Formula; System; Method; Remark; Result
dimer-reconstructed Si(100)-(2×1) surface with each dimer atom capped by one Cl; "etch step (*Ge)2(*GeCl)SiCl + Cl(g) → (*Ge)(*GeCl)SiCl2 + *Ge• (Cl• breaking the Si-Ge back bond, from the Si side; Ge in place of three of the site's Si neighbours), 1.18 nm² surface cell"; r²SCAN+rVV10; "its electronic state is in doubt; the saddle covers only part of the step; the saddle may be that of another motion"; "silicon-chlorine distance in the transition-state geometry, for the bond that forms 2.68 Å; Si-Ge separation at the saddle point (bond broken in the reaction) 2.51 Å; ν_imag of the transition state (lower bound) 182 cm-1"
Ge(111) surface with each topmost Ge atom bonded to one H atom; etch step (*Ge)SiH2F + HCl(g) → *GeH + SiH2ClF(g) (HCl breaking the last Si-Ge back bond), 1.25 nm² surface cell; r²SCAN+rVV10; -; "Si-Cl distance at the transition state (a bond that the reaction forms) 2.60 Å; Ge-H distance at the transition state (a bond that the reaction forms) 1.86 Å; scissile Cl–H bond length in the transition structure 1.74 Å; scissile Si–Ge bond length in the transition structure 2.69 Å; transition-state imaginary frequency ν‡ (lower limit) 643 cm-1"